With DFT-r2SCAN, we obtain for In3Li13 [Fd-3m] an interband ε2 (0.5 eV) of 121, an interband ε2 (0.75 eV) of 123, an interband ε2 (1 eV) of 60, an interband ε2 (1.25 eV) of 31, an interband ε2 (1.5 eV) of 16 and an interband ε2 (2 eV) of 4.5.